Simulation summary

We ran PBE+D3 on LuInGaAlO6 in Cm (remark: doubtful: the cell and its end members may not have kept one structure) and found that its mixing energy relative to In2GaAlO6 and Lu2GaAlO6 in the Cm structure is -2.678 meV per atom.